Calculated properties

* bare GaAs(110), surface As atom (bonded to 3 Ga, and to Ti of the adsorbate; 0.4 Å below the adsorbate-free surface's top heavy atom) beside intact adsorbed TiCl4, coverage 0.74 per nm²: PBEsol ΔSCF on r²SCAN+rVV10 geometries (remark: its lab check passed, but had no case like this; its calibration, in a metal, may not carry over) As 3d5/2 BE (vs. E_vac of the adsorbate-free surface, one-point calibration to experiment) 45.89 eV